2H-MoS2 [P63/mmc], Mn on Mo's site
functional: r2SCAN+rVV10
Mn–S nearest-neighbour bond length for charge 0: 2.29 Å
manganese displacement from the lattice site in the 0 charge state: 0.12 Å